{"formula": "wurtzite aluminum nitride", "case": "Y(Al)–V(Al), charge 0, spin 3/2, about Cs symmetry, nucleus: N with 3 Al at 1.87 to 1.90 Å and 1 Y at 2.61 Å, 3.46 Å from the atom with the most spin", "xc": "HSE", "¹⁴N Fermi contact hyperfine constant [MHz]": 5.40, "dipolar hyperfine coupling T of ¹⁴N (A∥ = A_iso + 2T) [MHz]": 3.09, "¹⁴N nuclear quadrupole coupling constant [MHz]": 0.63, "EFG asymmetry parameter η": 0.53, "Voronoi atomic spin population ρ [electrons]": 0.189, "s-projected spin magnetization within the atom's PAW sphere [electrons]": 0.008}
{"formula": "wurtzite gallium nitride", "case": "Fe(Ga)–Li(Ga), charge -1, spin 3, about Cs symmetry, nucleus: N with 1 Fe at 1.88 Å, 2 Ga at 1.90 Å and 1 Li at 2.00 Å, 1.88 Å from the atom with the most spin", "xc": "PBEsol on HSE06 geometries", "remark": "a state with opposed spins is lower; not HSE06's ground state; not a gapped ground state in this method", "¹⁴N Fermi contact hyperfine constant [MHz]": 3.89, "dipolar hyperfine coupling T of ¹⁴N (A∥ = A_iso + 2T) [MHz]": -0.80, "¹⁴N nuclear quadrupole coupling constant [MHz]": -1.32, "Voronoi atomic spin population ρ [electrons]": 0.319}
{"formula": "h-BN", "sg": "P63/mmc", "case": "O on N's site next to O on N's site, at the measured lattice, charge +1, spin 1/2, about Cs symmetry, nucleus: N with 3 B at 1.44 Å, 3.11 Å from the atom with the most spin", "xc": "r2SCAN on HSE06 geometries", "remark": "in a test radical the isotropic part was over 25% off the all-electron value", "¹⁴N Fermi contact hyperfine constant [MHz]": 11.0, "dipolar hyperfine coupling T of ¹⁴N (A∥ = A_iso + 2T) [MHz]": 2.10}